crystal & space group & case & method & remark & result \\
\hline
Nb2MoZn & P4/mmm & (110) surface, 9.2 Å film & optB86b-vdW & - & vacuum work function 4.83 eV \\
Zn2Pt19Ag15 & Cm & middle pair & r²SCAN+SOC & doubtful: it includes the strain energy of another functional's geometry & pair binding energy (negative = bound) -0.135 eV \\
rocksalt SrPo & - & (0 0 1) face, film thickness 16.9 Å & r²SCAN+SOC & - & CBM depth below vacuum 2.46 eV \\
trigonal TiTa2Ru6Al3 & P-3m1 & - & PET-OMat-S (machine-learned potential) & - & B_0 222 GPa \\